- 1st TS of Al-As scission in AlAs wet etching (etchant HBr, water solvent, cluster model Al(OH)$_2$(H$_2$O)-AsH$_2$), 3 further explicit waters, etchant at 1 mol/L, its parts already together, direct path with no adduct; at this point: H transfer: ωB97M-V/SMD//B3LYP-D4 Al-As Wiberg bond order (bond to the leaving group) 0.72, intrinsic atomic orbital charge on the central Al 1.40 e, intrinsic atomic orbital charge on the leaving As -0.02 e
- second intermediate of Al-As bond breaking in the aqueous etching of AlAs by HCl (modeled with the AlCl2(H2O)-AsH2 cluster), 3 further explicit waters, etchant at 1 mol/L, its parts already together, a path on which the metal first binds the new group; at this point: with the bond whole and a new group other than water on the metal: ωB97M-V/SMD//B3LYP-D4 Al-As Wiberg bond order (bond to the leaving group) 0.45, intrinsic atomic orbital charge on the central Al 0.97 e, intrinsic atomic orbital charge on the leaving As 0.29 e
- the first transition state in the aqueous cleavage of the Al-As bond of AlCl2(H2O)-AsH2 (a cluster model of AlAs) by water, 3 further explicit waters, in pure water, hydrolysis; at this point: H transfer: ωB97M-V/SMD//B3LYP-D4 Al-As Wiberg bond order (bond to the leaving group) 0.73, intrinsic atomic orbital charge on the central Al 1.03 e, intrinsic atomic orbital charge on the leaving As 0.03 e